Calculated properties

LaPdAuAg [R3m], (11-20) surface, 11.5 Å film by PET-OMat-S (machine-learned potential) => E_surf 0.84 J/m2
ScInLa2Se6 [Pm] by rev-vdW-DF2 => directionally averaged hole effective mass (harmonic mean) 0.482 m_0
Rh4Co5 (110) [I4/mmm, no. 139], 10.8 Å film by DFT-PBEsol => magnetic moment 1.22 μB/atom
AcZnPO [P4/nmm, no. 129] by DFT-PBEsol => directionally averaged hole effective mass (harmonic mean) 0.359 m_0, G_H 44.17 GPa, E_Hill 111.2 GPa, elastic stiffness coefficient c11 164.1 GPa, elastic stiffness coefficient c12 42.48 GPa
4Ha-NbSe2, selenium-site bromine (site 1 of 4), 1 in 24 by rev-vdW-DF2 => substitutional energy -0.64 eV
LiCaAs (001) [Pnma, no. 62], 3.9 Å film by DFT (LDA) (remark: doubtful: it includes the strain energy of another functional's geometry) => E_surf 0.80 J/m2
skutterudite ThPt4Ge12, neutral thorium self-interstitial, 34-atom cell, from the pure elements by DFT-PBEsol => defect formation enthalpy ΔH_f 0.18 eV
InGaSe3 [Cmc21] by PET-OMat-S+D3(BJ) (machine-learned potential) (remark: without LO-TO splitting) => highest phonon wavenumber at q = 0 (without LO–TO splitting) 268 cm⁻¹
Ga4Al2N5P [R3], neutral P-on-Al antisite (site 2 of 2), 24-atom cell by DSH => calculated largest E_g near the Fermi energy 1.962 eV, calculated E_gap (HOMO-LUMO) 1.962 eV
YLuNi2In4 [Amm2, no. 38] by MACE-MPA-0 (machine-learned potential) => V/N 20.5 Å^3/atom
La2ZnVO6 (11-20) [R-3, no. 148], 5.6 Å film by DFT-r2SCAN (remark: doubtful: the result may have an error that comes from the set-up or the analysis) => maximum spin magnetic moment on a single atom 0.764 μ_B
Mo2Re2S5Te3 [Pm], Cl substituting for S (site 4 of 5), 1 in 10 by DFT-HSE06 => density of states N(E) averaged over approximately E_F ± 0.4 eV 0.273 states/eV per atom